{"formula": "Hf2NbTa2C5", "sg": "Imm2", "xc": "PET-MAD-S 1.6 (machine-learned potential)", "bulk elastic modulus [GPa]": 245}
{"formula": "RhCo4Ni2", "sg": "R3m", "case": "(11-20) surface, 3.8 Å film", "xc": "PBE", "surface energy γ [J m⁻²]": 2.27}
{"formula": "Zn5Se2Te3", "sg": "Cm", "case": "In_{Zn} (site 1 of 5), 1 in 15", "xc": "PBEsol", "theoretical largest energy gap near the Fermi level [eV]": 0.490, "theoretical HOMO-LUMO energy gap ΔEHL [eV]": 0.000}
{"formula": "Cs2CaSnBr6", "sg": "P4/mmm", "xc": "PBE", "theoretical Eg [eV]": 1.31}
{"formula": "InGaAlP3(0 1 0) surface", "sg": "Cm", "case": "5.9 Å film", "xc": "PBE", "remark": "doubtful: it includes the strain energy of another functional's geometry", "surface energy γ [J m⁻²]": 0.77}
{"formula": "TeSe2", "sg": "C2", "xc": "r²SCAN+D3(BJ)", "remark": "doubtful", "lattice parameter a [Å]": 7.638, "unit-cell parameter b [Å]": 4.255}
{"formula": "Li4Ta3NbO12", "sg": "R3", "xc": "MACE-MPA-0+D3(BJ) (machine-learned potential)", "bulk elastic modulus [GPa]": 124}
{"formula": "HfZrSe4", "case": "neutral Hf_{Zr} in a sheet, 24-atom cell", "xc": "PBEsol", "CBM depth below vacuum [eV]": 5.10}
{"formula": "Nb4V2C3N3(1 0 0) surface", "sg": "C2/m", "case": "4.6 Å film", "xc": "PBEsol", "average DOS within approximately ±0.2 eV of the Fermi level [states/eV per atom]": 0.542}
{"formula": "Cd3SSeTe", "sg": "Cm", "xc": "Stillinger-Weber (force field)", "shear modulus (VRH average) [GPa]": 28.69, "E_VRH [GPa]": 72.51, "Poisson's ratio (Voigt–Reuss–Hill average)": 0.264, "longitudinal sound speed in the polycrystalline material [km s⁻¹]": 4.006, "polycrystalline shear wave velocity [km s⁻¹]": 2.269, "Debye temperature ΘD from the average sound velocity [K]": 245.6}
{"formula": "YScN2(0 1 0) surface", "sg": "C2/m", "case": "5.0 Å film", "xc": "LDA", "remark": "doubtful: it includes the strain energy of another functional's geometry", "surface energy γ [J m⁻²]": 3.03}
{"formula": "omega-tungsten diboride", "case": "neutral v_{B} (site 3 of 3), 48-atom cell", "xc": "LDA", "average DOS within approximately ±0.4 eV of the Fermi level [states/eV per atom]": 0.283}
{"formula": "NbMo2", "sg": "Fmmm", "xc": "PBEsol", "average DOS within approximately ±0.2 eV of the Fermi level [states/eV per atom]": 0.538, "average vF [10⁵ m/s]": 7.961}
{"formula": "bcc iron(1 1 0) surface", "case": "9.8 Å film", "xc": "r2SCAN", "average DOS within approximately ±0.2 eV of the Fermi level [states/eV per atom]": 0.819, "spin polarization around the Fermi energy [%]": -66.68, "largest local spin magnetic moment μ_spin [μ_B]": 2.816}
{"formula": "ZrTiN2", "sg": "R-3m", "xc": "RPBE", "remark": "doubtful: it includes the strain energy of another functional's geometry", "formation energy [eV per atom]": -1.69}
{"formula": "W14TaMo", "sg": "I-42m", "xc": "PBEsol", "average DOS within approximately ±0.4 eV of the Fermi level [states/eV per atom]": 0.443, "mixing energy relative to W7Mo and W7Ta in the P-4m2 structure [meV per atom]": -2.933}
{"formula": "alpha-NaFeO2-type potassium bismuth sulfide", "case": "neutral v_{Bi}, 28-atom cell, from the pure elements", "xc": "SevenNet-l3i5 (machine-learned potential)", "defect formation enthalpy ΔHf [eV]": 3.18}
{"formula": "TiSSe", "sg": "P-3m1", "case": "neutral v_{Ti} (next to 6 S), 24-atom cell", "xc": "PBE+D3(BJ)", "mean radial displacement of the defect's first coordination shell (positive outward) [Å]": 0.011, "maximum host-atom displacement Δr_max [Å]": 0.065}
{"formula": "Hf2GeSiTe2", "sg": "P-4m2", "case": "neutral Ge_{Si}, 24-atom cell", "xc": "PBEsol", "average DOS within approximately ±0.4 eV of the Fermi level [states/eV per atom]": 0.175}
{"formula": "MgAl2", "sg": "P-3m1", "case": "neutral v_{Mg}, 24-atom cell, Al-rich", "xc": "PBEsol", "defect formation enthalpy ΔHf [eV]": 0.83}
{"formula": "BaCr2As2", "sg": "I4/mmm", "xc": "PBEsol", "remark": "not the ground state", "magnetic moment [μB per atom]": 0.82}
{"formula": "H2NiO2", "sg": "P-3m1", "xc": "PW91", "theoretical Eg [eV]": 1.16, "experiment": "optical gap = 3.7 eV (approximate, p-type, discharged electrode material, optical absorption)"}
{"formula": "vanadium aluminum carbide MAX phase(10-10) surface", "sg": "P63/mmc", "case": "10.0 Å film", "xc": "PBEsol", "average DOS within approximately ±0.2 eV of the Fermi level [states/eV per atom]": 0.767}
{"formula": "Y2Sc3AlIn2N8", "sg": "Pmm2", "xc": "r2SCAN", "mean electronic dielectric constant ε∞": 8.234, "n∞ (orientational average)": 2.869}
{"formula": "WSiC2", "sg": "P63mc", "xc": "PET-MAD-S 1.6 (machine-learned potential)", "lowest Γ-point phonon frequency excluding acoustic modes (imaginary reported as negative) [1/cm]": 68.36}
{"formula": "YSc4N5", "sg": "C2/m", "xc": "revTPSS", "remark": "doubtful: it includes the strain energy of another functional's geometry", "formation energy [eV per atom]": -1.93}
{"formula": "K2NaCl3(11-20) surface", "sg": "P-3m1", "case": "4.3 Å film", "xc": "HSE06@PBE", "E_vac − E_VBM [eV]": 7.17}
{"formula": "PdPtTe2(11-20) surface", "sg": "R3m", "case": "8.0 Å film", "xc": "LDA", "average DOS within approximately ±0.2 eV of the Fermi level [states/eV per atom]": 0.701}
{"formula": "AgCuAl2(1 1 0) surface", "sg": "P4mm", "case": "6.0 Å film", "xc": "LDA", "average DOS within approximately ±0.2 eV of the Fermi level [states/eV per atom]": 0.389}
{"formula": "TaNbC2(1 1 0) surface", "sg": "P4/mmm", "case": "6.7 Å film", "xc": "WC", "workfunction [eV]": 3.55}
{"formula": "TiW7(0 1 0) surface", "sg": "Cmmm", "case": "8.9 Å film", "xc": "PBEsol", "surface energy γ [J m⁻²]": 3.38}
{"formula": "Ga2S2Se", "sg": "Cc", "xc": "PBEsol", "lattice parameter a [Å]": 11.30, "unit-cell parameter b [Å]": 6.557, "cell length c [Å]": 7.046}